| Crystal | Symmetry | System | Method | Remark | Result |
|---|---|---|---|---|---|
| N_O defect near the interface between amorphous Al2O3 and the amorphous InGa3Zn2O8 beneath it | - | interface 1, depth 5.2 Å into a-Al2O3, 4 aluminum neighbors | TASK | one site in one model; shallow levels aren't counted; includes a wider rearrangement of the stack; a more oxidized form may be more stable | thermodynamically stable charge state with E_F at the valence band maximum of amorphous InGa3Zn2O8 5 e; most stable charge state when E_F lies at the CBM of a-InGa3Zn2O8 -1 e |
| exchange reaction PtCl2(CO)2(g) + In(CH3)3(g) → Pt(CH3)Cl(CO)2(g) + In(CH3)2Cl(g) | - | - | CCSD(T)//ωB97X-D3(BJ) | not checked against measurements | ΔH_r(T = 298 K) -101.1 kJ/mol |
| HfF4 (-111) | - | reaction Hf(C2H5)* + 3 F* → Hf vacancy + HfF3(C2H5)(g) at a top Hf atom (originally bonded to 6 F), 1.78 nm^2 surface supercell | ωB97M-V//r2SCAN+rVV10 | not checked against measurements | desorption energy of the volatile etch product 2.98 eV |
| low-density amorphous structure of InGaZnO4 at 5.53 grams per cubic centimetre | - | O atom (of a hydroxyl; neighbours In at 2.18 Å (which has 6 O), In at 2.25 Å (6 O); H at 0.967 Å; 0.97 Å from the defect) at interstitial H (charge +1; as a hydroxyl; nearest metals In at 2.7 Å, In at 2.8 Å, In at 3.0 Å, Ga at 3.2 Å and Ga at 3.3 Å) | LAK ΔSCF on r2SCAN geometries | a learned potential made the glass; includes a lasting rearrangement of the glass; without the cell's charged background, about 0.2 eV higher per unit of positive charge | O 1s core-level shift (CLS) from the mean O binding energy in the pristine film 1.06 eV |
| pristine anatase TiO2(101) | - | surface Ti atom (bonded to 5 O, and to I of the adsorbate; 0.6 Å below the adsorbate-free surface's top heavy atom) beside reacted SiH2I2 (split into H2ISi (on O and Ti) and I (on Ti)), coverage 0.86 × 10¹⁴ cm⁻² | r2SCAN+rVV10 | other products may be lower | minimum Ti–O bond length 1.91 Å; largest bonded Ti–O distance 2.12 Å; Ti–I bond length to the adsorbate 2.70 Å |
| hydroxylated h-La2O3(0001) (10.0 OH nm⁻²) | - | band of the bend of OH bonded to three La (the 3rd highest in wavenumber of 4 such; 2 modes per cell) at the reacting site before the step O-H* + HfCl4 → O-HfCl3* + HCl, supercell cross-section 1.2 nm² | PBEsol | not checked against measurements; one of several forms of this termination | I_IR per cell (E ⊥ surface) 3.7 km/mol |
| a-Ga-Zn-O (cation ratio Ga:Zn = 1:5) | - | O atom (bonded to 1 Ga and 3 Zn; 3.52 Å from the defect) at an O vacancy (charge 0; the missing O was bonded to 4 Zn; nearest metals Zn at 1.5 Å, Zn at 1.8 Å, Zn at 1.9 Å, Zn at 2.5 Å and Zn at 3.3 Å) | LAK on r2SCAN geometries | such values missed their lab check; a learned potential made the glass | C_Q(¹⁷O) 2.93 MHz |
| a-In-Zn-O (cation ratio In:Zn = 1:2) | - | In atom (with a share of the trapped electrons; neighbours O at 2.08, 2.09 and 2.15 Å; nearest metal In at 2.66 Å; 3.97 Å from the defect) at interstitial H (charge -1; as a hydroxyl; nearest metals Zn at 2.4 Å, Zn at 2.5 Å, In at 2.9 Å, Zn at 3.0 Å and In at 3.1 Å) | LAK ΔSCF on r2SCAN geometries | not checked against measurements; a learned potential made the glass; it may ionize in a larger cell; metals trap two of the electrons, and in HSE06 such forms are almost never as stable as charge +1; includes a lasting rearrangement of the glass; without the cell's charged background, about 0.2 eV higher per unit of positive charge | In 3d core-level shift (CLS) from the mean In binding energy in the pristine film -0.18 eV |
| molybdenite (MoS2) | #194 | complex of an interstitial H atom and a vacant Mo site (H_i–Va_Mo), 2H structure, lattice parameters fixed at measured values, net charge -3 | r²SCAN | such values missed their lab check, which had only other elements; an unsure alignment | average initial-state S 2p core-level shift (CLS, binding-energy scale) from pristine bulk for 2 atoms in the shell 4.0 Å from the defect center, lower in value of the shell's 2 environments -2.16 eV; average initial-state S 2p core-level shift (CLS, binding-energy scale) from pristine bulk for 2 atoms in the shell 4.0 Å from the defect center, higher in value of the shell's 2 environments -0.41 eV; initial-state contribution to the Mo 3d XPS binding-energy shift from the pristine crystal, averaged over 2 atoms 4.6 Å from the defect centre -1.21 eV |
| Zn2SnO4 (P4122) with Sb at 1.5×10²¹ cm⁻³ on 12.5% of Sn sites | - | neutral dopants on a regular lattice, r2SCAN cell of the dopant-free crystal, SOC off | TASK on r2SCAN geometries | not checked against measurements | Fermi-surface band velocity as a fraction of the undoped band's, corrected for folding by the dopant superlattice 1.01; spectral weight of the unfolded band at the Fermi surface 88 %; fraction of the band's weight on antimony at the Fermi surface 13 %; replaced-atom character of the undoped band at the Fermi surface 3.1 % |
| amorphous phase of In-Ga-Zn-O with 1:3:2 cation stoichiometry | - | O atom (bonded to 1 In and 2 Ga; 3.94 Å from the defect) at interstitial H (charge +1; as a hydroxyl; nearest metals Ga at 2.5 Å, Ga at 2.5 Å, Ga at 3.3 Å, Zn at 3.4 Å and Ga at 3.5 Å) | LAK on r2SCAN geometries | such values missed their lab check; a learned potential made the glass | C_Q(¹⁷O) 3.94 MHz |
| P3̅m1 HfS2 with N at 3.1×10²⁰ cm⁻³ on 1.04% of S sites | - | periodically doped layered bulk, dopants neutral, r2SCAN+rVV10 cell kept as before doping | r2SCAN on r2SCAN+rVV10 geometries | not checked against measurements | spin-orbit correction to the Fermi level's depth below the valence band maximum of the undoped host with rigid bands at the same hole density 0.001 eV |
| polar orthorhombic (Pca21) HfO2 with La on 6.25% of the cation sites and Nb on 6.25% of the cation sites | - | clamped to the polar phase's (001) plane at -2% biaxial strain, in its own lowest orientation, one quasi-random Hf28La2Nb2O64 cell | r2SCAN+rVV10 | - | volume per cation 33.69 Å3; σ_in-plane, mean (+ tensile, − compressive) -1.1 GPa |
| amorphous phase of In-Ga-Zn-O with 3:2:1 cation stoichiometry | - | O atom (bonded to 2 Ga and 2 Zn at 1.88 to 2.37 Å), melt-quench model no. 6, without defects | r2SCAN with semicore states | such values missed their lab check; a learned potential made the glass | C_Q(¹⁷O) 3.90 MHz |
| Si0.5Ge0.5(100), dimers OH-terminated on Si and H-terminated on Ge, alternating sides along the row | - | band of the Ge-H stretch of GeH bonded to Ge and two Si (one mode per cell) at the reacting site after the step O-H* + Hf(NMe2)4 → O-Hf(NMe2)3* + HNMe2, supercell cross-section 1.2 nm² | PBEsol | not checked against measurements; one random arrangement of the alloy; the product may have lower forms | I_IR per cell (E ⊥ surface) 28 km/mol |
| amorphous HfOF2 | - | reaction Hf(HCOO)3* + F* → Hf vacancy + HfF(HCOO)3(g) at a top Hf atom (originally bonded to 6 F), 1.39 nm² cell | rev-vdW-DF2//r2SCAN+rVV10 | not checked against measurements; one site of one small amorphous model | desorption energy of the volatile etch product 3.29 eV |